4H-SiC (P63mc), silicon-on-carbon antisite next to a vanadium dopant on a silicon site, 4H polytype, charge 0, spin 1/2, on the quasi-cubic site of C and the quasi-cubic site of Si, about C1 symmetry, nucleus: C with 3 Si at 1.85 to 1.86 Å and 1 V at 1.99 Å, 1.99 Å from the atom with the most spin
functional: HSE06
¹³C isotropic hyperfine parameter a_iso: -13.2 MHz
b(¹³C) (where A∥ = a + 2b): 2.74 MHz
spin-up minus spin-down electron count in the atom's Voronoi cell: 0.012 electrons
local s-channel spin population (PAW-sphere projection): -0.002 electrons
p contribution to the site's PAW-sphere spin magnetisation: -0.002 electrons

cubic diamond (C), Hg_{C}, charge -1, spin 1/2, about C3v symmetry, nucleus: C with 4 C at 1.52 to 1.54 Å, 3.67 Å from the atom with the most spin, mean of 3 alike
functional: HSE06
¹³C isotropic hyperfine parameter a_iso: 6.49 MHz
b(¹³C) (where A∥ = a + 2b): 1.19 MHz
spin-up minus spin-down electron count in the atom's Voronoi cell: 0.007 electrons
local s-channel spin population (PAW-sphere projection): 0.001 electrons
p contribution to the site's PAW-sphere spin magnetisation: 0.005 electrons